According to transition-state theory on r2SCAN+rVV10, one Kr atom in non-crystalline SiO2 (single-cell bottleneck in a ring containing 9 silicon and 9 oxygen atoms, center-to-nearest-atom distance 2.18 Å in the pristine glass, closest approach 2.70 Å between Kr and O) (remark: not checked against measurements; a learned potential made the glass; may hold only below about 10^5 Pa; uncertain by an order of magnitude or more) has a log₁₀[P/(mol m⁻¹ s⁻¹ Pa⁻¹)] (that cell, dilute gas, 25 °C) of -42.2.